Computed values

hybrid DFT (HSE06) gives Cu2SiSe3 (space group Cc) a calculated minimum direct band gap of 1.45 eV. DFT (r2SCAN) predicts that Sr2Ac2Fe4O11 (space group P4/mmm) has a cell volume per atom of 12.8 Å3/atom. DFT (r2SCAN) gives Ba2LaNiO5 (space group Ima2) a ρ of 6.33 g/cm^3, a formation energy ΔEcp relative to the most competing phases of 25 meV/atom and a cohesive energy Ec of 5.60 eV per atom. r2SCAN+U gives CrO (space group R-3m) a ρ of 4.91 g/cm^3 and a formation energy ΔEcp relative to the most competing phases of 124 meV/atom. r2SCAN+rVV10 predicts that NaBeF3 (space group P212121) has a net spin moment of 0.00 Bohr magnetons per atom. r2SCAN+U+rVV10 predicts that InVCl3 (space group P63/mmc) has a ρ of 3.71 g/cm^3 and a formation energy ΔEcp relative to the most competing phases of 15 meV/atom. the learned potential PET-MAD (at r2SCAN's structures) gives Cs4Ge9 (space group I4mm) a ML-potential formation energy E_form of -0.182 eV per atom, an energy above the mixture or the other candidate (machine-learning potential) of 20 meV/atom and a ML-potential pressure P at the DFT lattice parameters of 0.0 GPa. r2SCAN+rVV10 predicts that Tl4GeTe3 (space group Cc) has a net spin moment of 0.00 Bohr magnetons per atom. DFT (r2SCAN) gives Li2SrMg(PO4)2 (space group P-3) (gap: HSE06, wavelength: 589, thickness: 500) a calculated Kane parameter Ep for the transition across the lowest direct bandgap of 0.46 eV. hybrid DFT (HSE06) predicts that K3NaNi2As4 (space group Pmmn) has a calculated minimum direct band gap of 1.38 eV. DFT-PBE gives Ag2PdTaSe4 (space group I-42m) a ρ of 6.47 g/cm^3, a formation energy ΔEcp relative to the most competing phases of 233 meV/atom, a cohesive energy Ec of 3.68 eV per atom and a density of states at the Fermi level of 0.76 per eV per atom. DFT (r2SCAN) predicts that Ti2MoB6 (space group P6/mmm) has a modulus of rigidity (G) of 241 GPa and an elastic modulus of 562 GPa.